First-principles data

Formula & Space group & Method & Density [g/cm³] & Energy above competing phases [meV/atom] & Cohesive energy [eV/atom] & States at Fermi level [per eV per atom] \\
\hline
Ti2TaVN6 & P-4m2 & DFT (r2SCAN) & 6.39 & 86 & 6.40 & 0.29 \\